Simulation summary

[HSE06] triclinic Cu2HgPbS3Se [P1], ordered P1 structure with 67% unlike-atom pairs (remark: doubtful: it includes the strain energy of another functional's geometry): energy relative to the Cm order = 6.428 meV/atom
[AM05] CuCdGaS3 [Cc], P1 order with 71% unlike pairs (remark: doubtful: it includes the strain energy of another functional's geometry): energy relative to the Cm order = 1.395 meV/atom
[HSE06] monoclinic ordered Mg0.5Hg0.5Se [Pm]: energy relative to the Cm order = 0.489 meV/atom
[LDA] monoclinic AgAlO8SSe [C2/m], ordered C2/m structure with 0% unlike-atom pairs (remark: doubtful: it includes the strain energy of another functional's geometry): energy relative to the Cm order = 4.141 meV/atom
[vdW-DF] Ni2Pd2Au3In2 [P-1], P-1 order with 57% unlike pairs (remark: doubtful: it includes the strain energy of another functional's geometry): energy relative to the Cm order = -4.895 meV/atom
[HSE06] Sc2AlNbO7 [C2/m], C2/m order with 0% unlike pairs (remark: doubtful: it includes the strain energy of another functional's geometry): energy relative to the Cm order = 88.74 meV/atom
[BEEF-vdW] triclinic ordered Mo0.25W0.75Rh2 [P-1] (remark: doubtful: it includes the strain energy of another functional's geometry): energy relative to the Cm order = 0.022 meV/atom
[r2SCAN] monoclinic ordered InAs0.5P0.5 [Cm]: energy relative to the Cm order = 1.124 meV/atom
[r2SCAN] orthorhombic CdCu2Se3SnTe [Ama2]: energy relative to the Cm order = 5.650 meV/atom
[PBEsol] triclinic Ba2S5SnSr2 [P1], ordered P1 structure with 56% unlike-atom pairs (remark: doubtful: the cells may differ in a second way, such as a distortion that only some of them made, so their differences needn't come from the stated change): energy relative to the Cm order = -8.952 meV/atom
[r2SCAN] triclinic BiSbSn2Te5 [P1], ordered P1 structure with 33% unlike-atom pairs: energy relative to the Cm order = 1.808 meV/atom
[SevenNet-0 (machine-learned potential)] monoclinic ordered WAl0.5In0.5S4 [C2/m], ordered C2/m structure with 0% unlike-atom pairs: energy relative to the Cm order = 9.031 meV/atom
[vdW-DF-cx] triclinic Cd2Hg2S3Se3Zn2 [P1], ordered P1 structure with 75% unlike-atom pairs (remark: doubtful: it includes the strain energy of another functional's geometry): energy relative to the Cm order = -10.38 meV/atom
[r2SCAN] monoclinic ordered Al0.25In0.75Se [Cm], ordered P1 structure with 0% unlike-atom pairs (remark: doubtful: it includes the strain energy of another functional's geometry): energy relative to the Cm order = 7.495 meV/atom
[r2SCAN] triclinic Ag3AuSb4Te4 [P1], P1 ordering (remark: doubtful: it includes the strain energy of another functional's geometry): energy relative to the Cm order = -1.103 meV/atom
[rev-vdW-DF2] triclinic BiS4Sb [P1], ordered P1 structure with 50% unlike-atom pairs: energy relative to the Cm order = 1.259 meV/atom